zinc-blende gallium arsenide in F-43m, lithium in an interstitial position (Li(i)), +1 charge state, 1 × 10²⁰ defects per cm³, excluding phonon scattering by free carriers / r2SCAN + T-matrix and Boltzmann transport (remark: this method missed its lab check on dopants that give free carriers; the defect's scattering is probably a little low) / average inverse relaxation time for phonon-defect scattering at 0.5 THz (force-constant change ΔK only) 0.0022 ns⁻¹ / average inverse relaxation time for phonon-defect scattering at 1 THz (force-constant change ΔK only) 0.054 ns⁻¹ / average inverse relaxation time for phonon-defect scattering at 1.5 THz (force-constant change ΔK only) 0.54 ns⁻¹ / average inverse relaxation time for phonon-defect scattering at 2 THz (force-constant change ΔK only) 7.0 ns⁻¹ / average inverse relaxation time for phonon-defect scattering at 3 THz (force-constant change ΔK only) 29 ns⁻¹ / average inverse relaxation time for phonon-defect scattering at 4 THz (force-constant change ΔK only) 4.9 ns⁻¹
3C-silicon carbide in F-43m, boron on the silicon site (B(Si)), -1 charge state, 1 × 10²⁰ defects per cm³, excluding phonon scattering by free carriers / PBEsol (partly with r2SCAN force constants) + T-matrix and Boltzmann transport (remark: the same calculation in r2SCAN missed its lab check on dopants that give free carriers; the defect's scattering is probably a little low) / average inverse relaxation time for phonon-defect scattering at 2 THz (force-constant change ΔK only) 0.0038 ns⁻¹ / average inverse relaxation time for phonon-defect scattering at 3 THz (force-constant change ΔK only) 0.028 ns⁻¹ / average inverse relaxation time for phonon-defect scattering at 4 THz (force-constant change ΔK only) 0.14 ns⁻¹ / average inverse relaxation time for phonon-defect scattering at 6 THz (force-constant change ΔK only) 1.1 ns⁻¹ / average inverse relaxation time for phonon-defect scattering at 8 THz (force-constant change ΔK only) 6.3 ns⁻¹ / average inverse relaxation time for phonon-defect scattering at 12 THz (force-constant change ΔK only) 25 ns⁻¹
indium gallium zinc oxide (ZnInGaO4) in R3m, iron in an interstitial position (Fe(i)), ordered model, q = +3, spin moment 5 μB, without phonon-carrier scattering, n_def = 1×10²⁰ cm⁻³ / HSE06 (partly with r2SCAN force constants) + T-matrix and Boltzmann transport (remark: the same calculation in r2SCAN missed its lab check on dopants that give free carriers; the defect's scattering is probably a little low; leaves out scattering by the defect's spin or reorientation; the real, disordered material conducts heat much less well) / average inverse relaxation time for phonon-defect scattering at 0.5 THz (force-constant change ΔK only) 0.061 ns⁻¹ / average inverse relaxation time for phonon-defect scattering at 1 THz (force-constant change ΔK only) 1.1 ns⁻¹ / average inverse relaxation time for phonon-defect scattering at 1.5 THz (force-constant change ΔK only) 8.6 ns⁻¹ / average inverse relaxation time for phonon-defect scattering at 2 THz (force-constant change ΔK only) 160 ns⁻¹ / average inverse relaxation time for phonon-defect scattering at 3 THz (force-constant change ΔK only) 130 ns⁻¹ / average inverse relaxation time for phonon-defect scattering at 4 THz (force-constant change ΔK only) 170 ns⁻¹
β-gallium oxide, iron on the gallium site (Fe(Ga)), Ga(oct) site, charge-neutral, spin S = 5/2, N_def = 1×10²⁶ m⁻³ / PBEsol (partly with r2SCAN force constants) + T-matrix and Boltzmann transport (remark: the same calculation in r2SCAN missed its lab check; leaves out scattering by the defect's spin or reorientation; the change in the bonds probably reaches beyond the atoms calculated; the longest shear waves are probably too slow) / average inverse relaxation time for phonon-defect scattering at 1 THz (force-constant change ΔK only) 0.018 ns⁻¹